Within GGA-PBE, beta-molybdenum disilicide (P6₂22, hexagonal) is found to have a lowest ω_opt(Γ) (< 0 if imaginary) of 191.6 1/cm.
Co₂PF (R3̄m, rhombohedral) was studied in CHGNet 0.3.0 (machine-learned potential) (remark: doubtful: it relaxed to a cell whose proportions differ from the given one's by over 8%), where its lowest ω_opt(Γ) (< 0 if imaginary) equals -152.6 1/cm.
Ca2ScNbO6 (P4/mmm) was studied in MACE-MPA-0 (machine-learned potential), where its lowest ω_opt(Γ) (< 0 if imaginary) equals -170.4 1/cm.
A sheet of WTe2 (+0.8% uniaxial strain in its plane, at right angles to a shortest lattice vector) was studied in CHGNet 0.3.0 (machine-learned potential), where its lowest ω_opt(Γ) (< 0 if imaginary) equals 85.11 1/cm.